LiBO2 (I-42d)
functional: r2SCAN
high-frequency dielectric constant ε<sub>∞</sub>: 2.81
lowest optical phonon frequency: 304 cm⁻¹
maximum phonon frequency ω<sub>max</sub> at Γ (with NAC): 1208 cm⁻¹
dielectric factor 1/ε∞ − 1/ε0 in the Fröhlich coupling: 0.226

Tl<sub>2</sub>Te<sub>2</sub>Se (Pnma, no. 62)
functional: r2SCAN
high-frequency dielectric constant ε<sub>∞</sub>: 13.50
lowest optical phonon frequency at Γ: -18 cm⁻¹
maximum phonon frequency ω<sub>max</sub> at Γ (with NAC): 182 cm⁻¹

beta-lead fluoride
functional: r2SCAN
high-frequency dielectric constant ε<sub>∞</sub>: 3.18
lowest optical phonon frequency: 105 cm⁻¹
maximum phonon frequency ω<sub>max</sub> at Γ (with NAC): 328 cm⁻¹
measured: electronic permittivity 2.9 (fluorite, approximate value)

K<sub>2</sub>YScO<sub>4</sub> (P2/c, no. 13)
functional: r2SCAN
high-frequency dielectric constant ε<sub>∞</sub>: 3.47
lowest optical phonon frequency at Γ: 113 cm⁻¹
maximum phonon frequency ω<sub>max</sub> at Γ (with NAC): 582 cm⁻¹
wavenumber of the lowest infrared-active vibration: 189 cm⁻¹
birefringence Δn at zero frequency: 1.39

Zr(SCN)<sub>2</sub>S (P1, no. 1)
functional: r2SCAN
high-frequency dielectric constant ε<sub>∞</sub>: 5.48

CsNbMoO6 (P41)
functional: r2SCAN
high-frequency dielectric constant ε<sub>∞</sub>: 4.62
lowest optical phonon frequency at Γ: 32 cm⁻¹
maximum phonon frequency ω<sub>max</sub> at Γ (with NAC): 930 cm⁻¹
mean infrared-active phonon frequency: 51 cm⁻¹

rubidium tetraselenotungstate (Rb<sub>2</sub>WSe<sub>4</sub>) (Pnma, no. 62)
functional: r2SCAN
high-frequency dielectric constant ε<sub>∞</sub>: 4.68

TlNbWO6 (Imma)
functional: r2SCAN
high-frequency dielectric constant ε<sub>∞</sub>: 5.64
lowest optical phonon frequency at Γ: -171 cm⁻¹
maximum phonon frequency ω<sub>max</sub> at Γ (with NAC): 961 cm⁻¹

KH2PO4 (Fdd2)
functional: r2SCAN
high-frequency dielectric constant ε<sub>∞</sub>: 2.24
lowest optical phonon frequency at Γ: 95 cm⁻¹
maximum phonon frequency ω<sub>max</sub> at Γ (with NAC): 2645 cm⁻¹
measured: KH2PO4 (I-42d): electronic permittivity 2.28 (single crystal, at 500 nm, in the basal plane, square of index near 500 nm, not long-wavelength limit)

MoO2F2 (R3)
functional: r2SCAN
high-frequency dielectric constant ε<sub>∞</sub>: 2.78
lowest optical phonon frequency at Γ: 42 cm⁻¹
maximum phonon frequency ω<sub>max</sub> at Γ (with NAC): 1031 cm⁻¹
mean infrared-active phonon frequency: 322 cm⁻¹

beta-BBO (BBO)
functional: r2SCAN
high-frequency dielectric constant ε<sub>∞</sub>: 2.69
lowest optical phonon frequency at Γ: 54 cm⁻¹
maximum phonon frequency ω<sub>max</sub> at Γ (with NAC): 1548 cm⁻¹

scheelite strontium tungstate
functional: r2SCAN
high-frequency dielectric constant ε<sub>∞</sub>: 3.34
lowest optical phonon frequency at Γ: 75 cm⁻¹
maximum phonon frequency ω<sub>max</sub> at Γ (with NAC): 933 cm⁻¹

Na<sub>6</sub>H(CN<sub>2</sub>)<sub>2</sub>F (P-3m1, no. 164)
functional: HSE06
high-frequency dielectric constant ε<sub>∞</sub>: 2.52
lowest optical phonon frequency at Γ: -86 cm⁻¹
maximum phonon frequency ω<sub>max</sub> at Γ (with NAC): 2142 cm⁻¹

CuGaSi<sub>2</sub>As<sub>4</sub> (I-4, no. 82)
functional: r2SCAN
high-frequency dielectric constant ε<sub>∞</sub>: 13.32

CsLuO<sub>2</sub> (R32, no. 155)
functional: r2SCAN
high-frequency dielectric constant ε<sub>∞</sub>: 3.16
lowest optical phonon frequency at Γ: -37 cm⁻¹
maximum phonon frequency ω<sub>max</sub> at Γ (with NAC): 746 cm⁻¹

Be<sub>2</sub>VO<sub>3</sub>F<sub>3</sub> (C2, no. 5)
functional: r2SCAN
high-frequency dielectric constant ε<sub>∞</sub>: 2.40
lowest optical phonon frequency at Γ: -39 cm⁻¹
maximum phonon frequency ω<sub>max</sub> at Γ (with NAC): 1063 cm⁻¹

cesium peroxide (Cs<sub>2</sub>O<sub>2</sub>) (Immm, no. 71)
functional: HSE06
high-frequency dielectric constant ε<sub>∞</sub>: 2.76
lowest optical phonon frequency at Γ: 65 cm⁻¹
maximum phonon frequency ω<sub>max</sub> at Γ (with NAC): 874 cm⁻¹

VO<sub>2</sub>(ClO<sub>2</sub>) (P2<sub>1</sub>, no. 4)
functional: r2SCAN
high-frequency dielectric constant ε<sub>∞</sub>: 4.56

LiNdTi<sub>2</sub>O<sub>6</sub> (Pbcm, no. 57)
functional: r2SCAN
high-frequency dielectric constant ε<sub>∞</sub>: 5.43
lowest optical phonon frequency at Γ: 43 cm⁻¹
maximum phonon frequency ω<sub>max</sub> at Γ (with NAC): 880 cm⁻¹
mean infrared-active phonon frequency: 69 cm⁻¹

AsPO4 (P21)
functional: r2SCAN
high-frequency dielectric constant ε<sub>∞</sub>: 3.30
lowest optical phonon frequency at Γ: 66 cm⁻¹
maximum phonon frequency ω<sub>max</sub> at Γ (with NAC): 1239 cm⁻¹

K<sub>2</sub>Be<sub>2</sub>O<sub>3</sub> (P-1, no. 2)
functional: r2SCAN
high-frequency dielectric constant ε<sub>∞</sub>: 2.34
lowest optical phonon frequency: 77 cm⁻¹
maximum phonon frequency ω<sub>max</sub> at Γ (with NAC): 1257 cm⁻¹
dielectric factor 1/ε∞ − 1/ε0 in the Fröhlich coupling: 0.299

γ-silver iodide
functional: r2SCAN
high-frequency dielectric constant ε<sub>∞</sub>: 4.63
lowest optical phonon frequency at Γ: 96 cm⁻¹
maximum phonon frequency ω<sub>max</sub> at Γ (with NAC): 115 cm⁻¹
mean infrared-active phonon frequency: 96 cm⁻¹
measured: electronic permittivity 4.9 (zincblende)

Rb<sub>2</sub>NaTlF<sub>6</sub> (Fm-3m, no. 225)
functional: r2SCAN
high-frequency dielectric constant ε<sub>∞</sub>: 2.19
lowest optical phonon frequency at Γ: -33 cm⁻¹
maximum phonon frequency ω<sub>max</sub> at Γ (with NAC): 491 cm⁻¹

KCu<sub>2</sub>TaS<sub>4</sub> (P2, no. 3)
functional: r2SCAN
high-frequency dielectric constant ε<sub>∞</sub>: 4.57

potassium azide (KN<sub>3</sub>) (C2/m, no. 12)
functional: r2SCAN
high-frequency dielectric constant ε<sub>∞</sub>: 2.42
lowest optical phonon frequency at Γ: 119 cm⁻¹
maximum phonon frequency ω<sub>max</sub> at Γ (with NAC): 2232 cm⁻¹
measured: KN3 (I4/mcm): electronic permittivity 2.3

RbNa<sub>2</sub>Nb<sub>3</sub>O<sub>9</sub> (P3c1, no. 158)
functional: r2SCAN
high-frequency dielectric constant ε<sub>∞</sub>: 4.88

double perovskite Ba<sub>2</sub>ScTaO<sub>6</sub> (Fm-3m, no. 225)
functional: r2SCAN
high-frequency dielectric constant ε<sub>∞</sub>: 4.55
lowest optical phonon frequency at Γ: 112 cm⁻¹
maximum phonon frequency ω<sub>max</sub> at Γ (with NAC): 812 cm⁻¹
mean infrared-active phonon frequency: 176 cm⁻¹

Al<sub>2</sub>TeSe<sub>4</sub> (I4/m, no. 87)
functional: r2SCAN
high-frequency dielectric constant ε<sub>∞</sub>: 7.99

La<sub>3</sub>O<sub>4</sub>Br (P4/mmm, no. 123)
functional: r2SCAN
high-frequency dielectric constant ε<sub>∞</sub>: 4.08
lowest optical phonon frequency at Γ: 30 cm⁻¹
maximum phonon frequency ω<sub>max</sub> at Γ (with NAC): 552 cm⁻¹
mean infrared-active phonon frequency: 38 cm⁻¹

RbCaIrH6 (F-43m)
functional: r2SCAN
high-frequency dielectric constant ε<sub>∞</sub>: 3.45
lowest optical phonon frequency at Γ: 96 cm⁻¹
maximum phonon frequency ω<sub>max</sub> at Γ (with NAC): 2035 cm⁻¹
mean infrared-active phonon frequency: 98 cm⁻¹

rubidium tetrafluoroaluminate (RbAlF<sub>4</sub>) (P4/mbm, no. 127)
functional: r2SCAN
high-frequency dielectric constant ε<sub>∞</sub>: 2.02
lowest optical phonon frequency at Γ: 48 cm⁻¹
maximum phonon frequency ω<sub>max</sub> at Γ (with NAC): 777 cm⁻¹

K3Nb3W2O15 (Cmm2)
functional: r2SCAN
high-frequency dielectric constant ε<sub>∞</sub>: 5.02
lowest optical phonon frequency: 20 cm⁻¹
maximum phonon frequency ω<sub>max</sub> at Γ (with NAC): 946 cm⁻¹
max. principal BEC of Nb: 9.79 e
largest principal refractive index: 2.31